crystal & symmetry & system & theory & E$_f$(defect) at E$_F$ = (E$_V$ + E$_C$)/2 for the most favorable chemical potentials [eV] \\
\hline
trigonal Cu$_2$InGaO$_4$ & P$\bar{3}$m1, trigonal & N substituting for O & the study of a defect (r²SCAN, against HSE06's band edges, with one trapped carrier's self-interaction removed) & 3.16 \\